Calculated properties

Sr3V2O5Br2 (I4/mmm) by DFT (PBEsol) -> volume 16.4 Å³/atom
PdNiSi4 (R-3m) by r²SCAN+rVV10 -> volume 14.4 Å³/atom